Within HSE, a Zn-for-La substitution (Zn_La) in hexagonal lanthanum(III) oxide in P-3m1 (charge 0, spin 1/2, about Cs symmetry, nucleus: La with 7 O at 2.34 to 2.80 Å, 2.8 Å from the atom with the most spin, mean of 2 alike) (remark: a lower, rearranged state exists; the isotropic part lacks core polarization) is found to have an isotropic hyperfine constant a_iso of ¹³⁹La of -10.8 MHz and an axial component T of the ¹³⁹La A-tensor (A∥ = a_iso + 2T) of -1.03 MHz.